At the LAK on r2SCAN geometries level, an O atom (bonded to 3 In; to 4 In without the defect; 3.00 Å from the defect) at an O vacancy (charge +2; the missing O was bonded to 2 In and 1 Ga; nearest metals In at 2.0 Å, In at 2.2 Å, Ga at 2.3 Å, In at 3.6 Å and Zn at 3.8 Å) in amorphous In-Ga-Zn oxide (In:Ga:Zn = 10:1:1) (remark: such values missed their lab check; a learned potential made the glass; includes a lasting rearrangement of the glass) shows a C_Q(¹⁷O) of 4.70 MHz.
At the r2SCAN level, an O atom (bonded to 4 Zn; 3.04 Å from the defect) at interstitial H (charge -1; as a hydroxyl; nearest metals In at 2.3 Å, Zn at 2.4 Å, Zn at 2.5 Å, Zn at 2.5 Å and Zn at 2.6 Å) in a-InZnO (In:Zn = 1:5) (remark: such values missed their lab check; a learned potential made the glass; metals trap two of the electrons, and in HSE06 such forms are almost never as stable as charge +1) shows a C_Q(¹⁷O) of -2.66 MHz and a η_Q of 0.76.
According to LAK on r2SCAN geometries, an O atom (bonded to 4 In; 3.45 Å from the defect) at an O vacancy holding one H (charge +1; as H on metal; the missing O was bonded to 2 In and 2 Zn; nearest metals Zn at 2.0 Å, Zn at 2.0 Å, In at 2.1 Å, Zn at 3.2 Å and Ga at 3.3 Å) in amorphous InGaZnO4 (cooled at 270 K/ps) (remark: such values missed their lab check; a learned potential made the glass; includes a lasting rearrangement of the glass) has a C_Q(¹⁷O) of 2.04 MHz.
At the r2SCAN level, an O atom (bonded to 2 In and 2 Zn; 3.29 Å from the defect) at interstitial H (charge +1; as a hydroxyl; nearest metals Zn at 2.4 Å, In at 2.4 Å, In at 2.7 Å, In at 2.8 Å and In at 3.0 Å) in non-crystalline In–Ga–Zn oxide with [In]:[Ga]:[Zn] = 4:2:3 (remark: such values missed their lab check; a learned potential made the glass) shows a C_Q(¹⁷O) of -1.82 MHz and a η_Q of 0.45.
According to LAK on r2SCAN geometries, an O atom (bonded to 2 Ga and 2 Zn; to 1 Ga and 2 Zn without the defect; 2.65 Å from the defect) at interstitial H (charge -1; as H on metal; nearest metals Ga at 1.6 Å, Ga at 2.0 Å, Zn at 2.6 Å, Zn at 3.1 Å and In at 3.3 Å) in non-crystalline In–Ga–Zn oxide with [In]:[Ga]:[Zn] = 2:1:3 (remark: such values missed their lab check; a learned potential made the glass; usually not the lowest form at this charge) has a C_Q(¹⁷O) of 3.31 MHz.
According to HSE06 on r2SCAN geometries, an O atom (bonded to 3 Ga; 2.92 Å from the defect) at interstitial H (charge -1; as a hydroxyl; nearest metals Ga at 2.5 Å, Ga at 2.5 Å, Ga at 2.6 Å, Ga at 2.7 Å and Ga at 2.7 Å) in Ga2O3 with an amorphous structure (remark: such values missed their lab check; a learned potential made the glass; metals trap two of the electrons, and in HSE06 such forms are almost never as stable as charge +1; includes a lasting rearrangement of the glass) has a C_Q(¹⁷O) of 5.84 MHz.
At the r2SCAN level, an O atom (bonded to 1 In and 2 Ga; 3.04 Å from the defect) at an O vacancy (charge 0; the missing O was bonded to 1 In and 2 Ga; nearest metals Ga at 1.6 Å, Ga at 1.9 Å, In at 2.0 Å, Ga at 3.2 Å and In at 3.2 Å) in a-InGaO (In:Ga = 3:1) (remark: such values missed their lab check; a learned potential made the glass) shows a C_Q(¹⁷O) of 4.33 MHz and a η_Q of 0.76.
At the LAK on r2SCAN geometries level, an O atom (bonded to 3 Ga; 3.01 Å from the defect) at an O vacancy (charge +2; the missing O was bonded to 1 In and 2 Ga; nearest metals Ga at 2.3 Å, In at 2.3 Å, Ga at 2.8 Å, Ga at 3.2 Å and Ga at 3.2 Å) in non-crystalline In–Ga–Zn oxide with [In]:[Ga]:[Zn] = 1:3:2 (remark: such values missed their lab check; a learned potential made the glass) shows a C_Q(¹⁷O) of 5.23 MHz.
At the r2SCAN with semicore states level, an O atom (bonded to 2 In and 1 Ga at 1.81 to 2.11 Å) (the higher in coupling of 2 such) in non-crystalline In–Ga–Zn oxide with [In]:[Ga]:[Zn] = 1:2:1 (defect-free, melt-quenched sample 2) (remark: such values missed their lab check; a learned potential made the glass) shows a C_Q(¹⁷O) of 5.52 MHz.
At the r2SCAN level, an O atom (bonded to 2 In and 1 Ga at 1.88 to 2.16 Å) in non-crystalline In–Ga–Zn oxide with [In]:[Ga]:[Zn] = 1:1:2 (defect-free, melt-quenched sample 3) (remark: such values missed their lab check; a learned potential made the glass) shows a C_Q(¹⁷O) of 3.29 MHz and a η_Q of 0.67.
According to HSE06 on r2SCAN geometries, an O atom (bonded to 2 In, 1 Ga and 1 Zn; 2.47 Å from the defect) at interstitial H (charge -1; as a hydroxyl; nearest metals Ga at 2.4 Å, In at 2.5 Å, In at 2.6 Å, Zn at 2.7 Å and In at 3.0 Å) in amorphous In-Ga-Zn oxide (In:Ga:Zn = 2:1:1) (remark: such values missed their lab check; a learned potential made the glass; it may ionize in a larger cell; metals trap two of the electrons, and in HSE06 such forms are almost never as stable as charge +1) has a C_Q(¹⁷O) of 2.17 MHz.
At the HSE06 on r2SCAN geometries level, an O atom (neighbours Zn at 1.94 Å (which has 4 O), In at 2.03 Å (5 O), Zn at 2.06 Å (4 O), Zn at 2.09 Å (6 O); 2.53 Å from the defect) at interstitial H (charge -1; as H on metal; nearest metals Zn at 1.7 Å, Zn at 1.7 Å, Zn at 2.9 Å, In at 2.9 Å and Zn at 3.1 Å) in a-InZnO (In:Zn = 1:3) (remark: such values missed their lab check; a learned potential made the glass; usually not the lowest form at this charge) shows a C_Q(¹⁷O) of -3.24 MHz and a η_Q of 0.77.